DFT results

| Crystal | Case | Theory | Remark | WF [eV] |
|---|---|---|---|---|
| HfSeTe | ultrathin sheet | optB88-vdW | - | 4.98 |
| CuAl2S4 | ultrathin sheet, 2L, parallel orientation, S eclipsing S | PBE+D3 | doubtful | 6.58 |
| TaS2 | sheet, two layers, parallel, S over a deeper S | PBE+D3(BJ) | - | 5.09 |
| SrPbPI | ultrathin sheet, two monolayers stacked with a 180° twist, lead above strontium | r²SCAN+rVV10 | doubtful | 6.24 |
| TiSSe | ultrathin sheet, 2L, parallel, top-layer S over bottom-layer Ti | PBE+D3(BJ) | doubtful | 5.41 |
| titanium diselenide (TiSe2) | ultrathin sheet | LDA | - | 5.58 |
| Cd2AsBr | ultrathin sheet, 180°-twisted bilayer, Cd-on-Cd stacking | r²SCAN | doubtful | 4.61 |
| Bi3N4 | ultrathin sheet, 180°-twisted bilayer, N-on-N stacking | PBE+D3(BJ) | - | 6.34 |